1. Pt2SnSb (P-6m2): r2SCAN reflectivity at 450 nm 60 %, reflectivity at 550 nm 61 %, reflectivity at 633 nm 59 %, reflectivity at 650 nm 60 %